Computed values

Q: What does r²SCAN+rVV10 give for amorphous Hf$_{0.73}$Al$_{0.27}$O$_{1.43}$N$_{0.29}$ (remark: a learned potential made the glass)?
A: The κ$_{min}$ (Cahill-Pohl, 300 K) is 0.99 W m-1 K-1, the Cahill-Pohl minimum thermal conductivity at high temperature is 1.1 W m-1 K-1, the longitudinal sound velocity v$_{l}$ is 5.11 km/s and the shear wave speed is 2.67 km/s.

Q: What does r²SCAN+rVV10 give for amorphous Al64Si29Mg7 oxide (remark: a learned potential made the glass)?
A: The harmonic heat capacity at 100 K is 0.242 J/g·K, the harmonic heat capacity at 150 K is 0.411 J/g·K, the harmonic heat capacity at 200 K is 0.557 J/g·K, the harmonic heat capacity at 250 K is 0.678 J/g·K, the harmonic heat capacity at 300 K is 0.776 J/g·K and the harmonic heat capacity at 400 K is 0.916 J/g·K.

Task: estimate the r2SCAN meta-GGA result for amorphous Co73Zr15B12 (remark: a learned potential made the glass).
Answer: harmonic heat capacity at 500 K 0.412 J/g·K and harmonic heat capacity at 600 K 0.417 J/g·K

Task: estimate the r²SCAN+rVV10 result for amorphous Zr$_{0.62}$Hf$_{0.38}$O$_{1.04}$N$_{0.64}$ (remark: a learned potential made the glass; this method failed its lab check; its conductivities tend to be low).
Answer: 100 K thermal conductivity by the Allen-Feldman (AF) method 0.437 W m-1 K-1, 150 K thermal conductivity by the Allen-Feldman (AF) method 0.612 W m-1 K-1, 200 K thermal conductivity by the Allen-Feldman (AF) method 0.743 W m-1 K-1, 250 K thermal conductivity by the Allen-Feldman (AF) method 0.836 W m-1 K-1, 400 K thermal conductivity by the Allen-Feldman (AF) method 0.984 W m-1 K-1 and 500 K thermal conductivity by the Allen-Feldman (AF) method 1.03 W m-1 K-1

Task: estimate the r²SCAN+rVV10 result for melt-quenched amorphous 72.6TiO2–19.7La2O3–7.6Al2O3 (mol%) (remark: a learned potential made the glass).
Answer: κ$_{min}$ (Cahill-Pohl, 300 K) 1.0 W m-1 K-1, Cahill-Pohl minimum thermal conductivity at high temperature 1.1 W m-1 K-1, longitudinal sound velocity v$_{l}$ 5.62 km/s and shear wave speed 2.85 km/s

Q: What does r2SCAN meta-GGA give for amorphous In42Zn40Mg18 oxide (remark: a learned potential made the glass)?
A: The static dielectric constant is 12.337.

Task: estimate the HSE06 hybrid DFT result for $\mathrm{C_{i}}$ in amorphous O$_{60}$Sr$_{20}$Ti$_{20}$ (mean across sites) (remark: this method failed its lab check; a learned potential made the glass).
Answer: E(0/1+) - E$_{VBM}$ 3.47 eV, E$_{CBM}$ - E(0/1+) 1.33 eV, E(1-/0) - E$_{VBM}$ 3.77 eV, E$_{CBM}$ - E(1-/0) 1.03 eV, E(2-/1-) - E$_{VBM}$ 3.85 eV and E$_{CBM}$ - E(2-/1-) 0.96 eV

Q: What does r²SCAN+rVV10 give for amorphous (HfO$_{2}$)$_{0.81}$(Ta$_{2}$O$_{5}$)$_{0.19}$ (remark: a learned potential made the glass)?
A: The average Born effective charge of Hf is 5.14 e, the average Born effective charge of O is -2.48 e and the average Born effective charge of Ta is 5.86 e.

Task: estimate the r²SCAN+rVV10 result for amorphous (PbO)$_{0.4}$(TeO$_{2}$)$_{0.6}$ (remark: a learned potential made the glass).
Answer: mass density 6.663 g/cm³, Young's modulus (Y) 30.181 GPa, mean cationic coordination number ⟨CN⟩ 4.574, average bond distance 2.238 angstrom and formation energy -1.199 eV/atom

Task: estimate the HSE06 hybrid DFT result for $\mathrm{Co_{Al}}$ in amorphous O$_{63.64}$Zr$_{18.18}$Al$_{18.18}$ (mean across sites) (remark: this method missed its lab check; a learned potential made the glass).
Answer: vertical CTL (+1 → 0) vs. VBM 2.14 eV, energy separation from the vertical +1 → 0 level up to the conduction band edge 3.13 eV, vertical CTL (0 → -1) vs. VBM 3.77 eV, energy separation from the vertical 0 → -1 level up to the conduction band edge 1.50 eV, vertical CTL (-1 → 0) vs. VBM 1.13 eV and energy separation from the vertical -1 → 0 level up to the conduction band edge 4.14 eV

Q: What does r²SCAN+rVV10 give for amorphous (Al$_{2}$O$_{3}$)$_{0.639}$(MgO)$_{0.361}$ (remark: a learned potential made the glass)?
A: The electronic contribution to the dielectric constant is 2.79 and the static dielectric constant is 8.81.

Q: What does r2SCAN meta-GGA give for amorphous Cu$_{56}$B$_{22}$P$_{22}$ (at.%) (remark: a learned potential made the glass; this method failed its lab check)?
A: The κ$_{tot}$ at 600 K is 5.48 W m-1 K-1.